- dolomite-type BaB2TiO6 (space group R-3): PBEsol ΔH_f -2.89 eV per atom